Calculated properties

| formula | space group | method | result |
|---|---|---|---|
| LaAu3Ge2 | C2/m | r2SCAN | formation energy -0.53 eV/atom |
| ErMn₂ | P6₃/mmc | r2SCAN | permittivity at 633 nm (ε1) -1.6; permittivity at 633 nm (ε2) 17 |
| Tl₃Tb₂HoTe₆ | C2/m | r²SCAN+rVV10 shifted to the HSE06 gap | refractive index at 589 nm (along b) 3.50; refractive index at 589 nm (along a) 3.50; refractive index at 589 nm (perpendicular to the ab plane) 3.56 |
| CeP₅O₁₄ | Pmna | r²SCAN+U | magnetisation 0.044 T |
| BeCdSi₂As₄ | I4̄ | r2SCAN | distance to the next valence band 0.00 eV |
| Y₆Cu₅Au | Cmmm | r2SCAN | plasma frequency 4.54 eV; rms Fermi velocity 5.63 ×10⁵ m/s; resistivity times mean free path 14.0 ×10⁻¹⁶ Ω m²; lowest plasma frequency 4.30 eV; highest plasma frequency 4.68 eV; resistivity times mean free path along best axis 13.1 ×10⁻¹⁶ Ω m² |
| RhRuF₆ | R3̄ | HSE06 | computed band gap 2.53 eV |
| La₂MgZrO₆ | R3̄ | r2SCAN | electron mass (in the ab plane) 4.0 m_e; electron mass (along c) 2.5 m_e |